Calculated properties

DFT (r2SCAN) run on Cu2Al3 (P-3m1), free-standing [2-1-10] nanowire (d = 1.16 nm), 30 atoms per repeat, as Al18Cu12 finished: share of the bulk's bonds lost in the ideal cut (bonds of up to 3 Å) = 20 %, share of undercoordinated atoms in the ideal cut = 67 %
DFT (r2SCAN) run on ZrSi2 (zirconium disilicide) (Cmcm), free-standing [001] nanowire (d = 1.32 nm), 30 atoms per repeat, as Zr10Si20 finished: share of the bulk's bonds lost in the ideal cut (bonds of up to 3.27 Å) = 18 %, share of undercoordinated atoms in the ideal cut = 67 %
DFT (r2SCAN) run on Al3Ti (titanium trialuminide) (I4/mmm), free-standing [110] nanowire (d = 0.47 nm), D022 structure, 6 atoms per repeat, as Al4Ti2 finished: share of the bulk's bonds lost in the ideal cut (bonds of up to 3.24 Å) = 56 %, share of undercoordinated atoms in the ideal cut = 100 %
DFT (r2SCAN) run on Mo (Im-3m), free-standing 0.42 nm diameter [110] nanowire, 4 atoms per repeat finished: share of the bulk's bonds lost in the ideal cut (bonds of up to 3.28 Å) = 64 %, share of undercoordinated atoms in the ideal cut = 100 %